Calculated properties

Calculations on NH3(ads) → NH2(ads) + H(ads) on Mo(321) at a PhEt precoverage of 1.2 nm⁻² (1.67 nm² cell, PhEt: ethylbenzene) with optB88-vdW//rev-vdW-DF2 (remark: the same calculation in rev-vdW-DF2 missed its lab check on clean surfaces' barriers; any barrier to entering the layer is left out) yield a transition-state energy referenced to the vapor-phase reactant of -0.44 eV.
Calculations on the elementary step (CH3)2NNH2* → CH3N(CH2)NH2* + H* on CO-covered Rh(111) with 9.9 preadsorbed CO per nm² (simulation cell of 1.01 nm² in the surface plane) with r²SCAN+rVV10//rev-vdW-DF2 (remark: the same calculation in rev-vdW-DF2 missed its lab check on clean surfaces' barriers; the layer rearranges into a higher form than its reference, and a lower one may exist; any barrier to entering the layer is left out; the slab's lower magnetic state isn't used) yield a transition-state energy referenced to the vapor-phase reactant of -1.29 eV.
With optB88-vdW//rev-vdW-DF2, we obtain for the reaction Ru(chd)(CO)3* → Ru(chd)(CO)2* + CO* on Al-terminated RuAl(100) precovered with 14.9 Al per nm² (1.61 nm² cell, chd: 1,3-cyclohexadiene) (remark: the same calculation in rev-vdW-DF2 missed its lab check on clean surfaces' barriers; the saddle has no imaginary mode on a rigid slab; the layer is metastable) a transition-state energy referenced to the vapor-phase reactant of -1.08 eV.
Calculations on the reaction Ru(PhEt)(chd)* → Ru(cyclo[CH2CHCHCHCHCH])(PhEt)* + H* on Ru(10-15) precovered with 5.9 CO per nm² (1.69 nm² cell, PhEt: ethylbenzene, chd: 1,3-cyclohexadiene) with r²SCAN+rVV10//rev-vdW-DF2 (remark: the same calculation in rev-vdW-DF2 missed its lab check on clean surfaces' barriers) yield a transition-state energy referenced to the vapor-phase reactant of -5.07 eV and a transition-state destabilisation relative to the clean surface, both energies referenced to the gas (positive = less stable) of 0.84 eV.
With optB88-vdW//rev-vdW-DF2, we obtain for the splitting of surface-bound SiH3Cl into adsorbed SiH2Cl and one hydrogen adatom on the silicon-terminated (112) face of tetragonal WSi2 precovered with 18.5 tungsten atoms per square nanometer (simulation cell of 1.24 nm² in the surface plane) (remark: the same calculation in rev-vdW-DF2 missed its lab check on clean surfaces' barriers; the surface itself rearranges; the layer rearranges into a higher form than its reference, and a lower one may exist; the layer is metastable; only an estimate, as no saddle converged; a reactant or product has no intact minimum) a transition-state energy referenced to the vapor-phase reactant of -2.61 eV.
With r²SCAN+rVV10//rev-vdW-DF2, we obtain for H2O2(ads) → 2 OH(ads) on Ir(111) with 9.7 preadsorbed O atoms per nm² (simulation cell of 1.03 nm² in the surface plane) (remark: the same calculation in rev-vdW-DF2 missed its lab check on clean surfaces' barriers; a structure isn't fully relaxed; the layer rearranges into a higher form than its reference, and a lower one may exist; the search may have missed a lower arrangement of the layer; any barrier to entering the layer is left out) a transition-state energy referenced to the vapor-phase reactant of -0.35 eV.
Calculations on the reaction SiH2Cl2* → SiH2Cl* + Cl* on Si-terminated CoSi2(111) precovered with 9.0 Cl per nm² (simulation cell of 1.12 nm² in the surface plane) with optB88-vdW//rev-vdW-DF2 (remark: the same calculation in rev-vdW-DF2 missed its lab check on clean surfaces' barriers; the barrier may be too high, as the path starts above the reactants' lowest state; may include a further rebuilding of the surface) yield a transition-state energy referenced to the vapor-phase reactant of 3.25 eV.
Calculations on the reaction AlCl3* → AlCl2* + Cl* on Al-terminated Al3Ti(110) precovered with 10.0 Cl per nm² (1.4 nm² cell) with optB88-vdW//rev-vdW-DF2 (remark: the same calculation in rev-vdW-DF2 missed its lab check on clean surfaces' barriers; the layer has a lower arrangement that the search missed; the surface itself rearranges; the layer rearranges into a higher form than its reference, and a lower one may exist; may include a further rebuilding of the surface; only an estimate, as no saddle converged; a reactant or product has no intact minimum) yield a transition-state energy referenced to the vapor-phase reactant of 2.27 eV and a transition-state destabilisation relative to the clean surface, both energies referenced to the gas (positive = less stable) of 4.06 eV.